orthorhombic BaHfTe3 (Pnma), temperature: 300
functional: derived from AMSET without the carriers' screening of phonons (r²SCAN's bands fitted to HSE06's, with spin-orbit coupling), and from the phonons' Boltzmann equation (r²SCAN+rVV10)
peak figure of merit with electrons at 600 K for the lattice scaled from 300 K: 1.04